{"compound": "3C-silicon carbide", "system": "substitutional Be impurity at the Si site, charge -2, no free-carrier scattering, 1e20 defects/cm³", "method": "r2SCAN + T-matrix and Boltzmann transport", "remark": "this method missed its lab check on dopants that give free carriers; the defect's scattering is probably a little low; the change in the bonds probably reaches beyond the atoms calculated", "suppression of the phonon thermal conductivity at room temperature [%]": 22, "defect contribution to the thermal resistivity at room temperature [m K/kW]": 0.56}
{"compound": "alpha-aluminum oxide", "space_group": "R-3c, No. 167", "system": "substitutional Br impurity at the O site, charge +1, no free-carrier scattering, 1e20 defects/cm³, averaged over directions", "method": "PBEsol (partly with r2SCAN force constants) + T-matrix and Boltzmann transport", "remark": "the same calculation in r2SCAN missed its lab check on dopants that give free carriers; the defect's scattering is probably a little low", "suppression of the phonon thermal conductivity at room temperature [%]": 27, "defect contribution to the thermal resistivity at room temperature [m K/kW]": 10}